With r2SCAN+rVV10, we obtain for AlN in the flat-layer P6_3/mmc-type hexagonal structure (planarity imposed), with Li on 4.17% and P on 4.17% of cation sites (0 GPa, Al44Li2P2N48 quasirandom supercell, single configuration) an effective coordination number around N of 4.5 and a mean bond length at N sites of 1.928 Å.
With r2SCAN+rVV10, we obtain for AlN in the flat-layer P6_3/mmc-type hexagonal structure (planarity imposed), with Be on 12.5% and Hf on 12.5% of cation sites (0 GPa, Al36Be6Hf6N48 quasirandom supercell, single configuration) an effective coordination number around N of 4.3 and a mean bond length at N sites of 1.942 Å.
With r2SCAN+rVV10, we obtain for layered hexagonal (held flat) AlN with B on 12.5% of the cation sites and Gd on 12.5% of the cation sites (stress-free, one quasi-random Al36B6Gd6N48 cell) an effective coordination number around N of 3.1 and a mean bond length at N sites of 1.815 Å.
Calculations on AlN in the flat-layer P6_3/mmc-type hexagonal structure (planarity imposed), with Zn on 8.33% and Zr on 8.33% of cation sites (in-plane cell vectors of the wurtzite phase's (0001) plane scaled by -1% biaxial strain, one special quasi-random Al40Zn4Zr4N48 cell) with r2SCAN+rVV10 yield an effective coordination number around N of 3.3 and a mean bond length at N sites of 1.827 Å.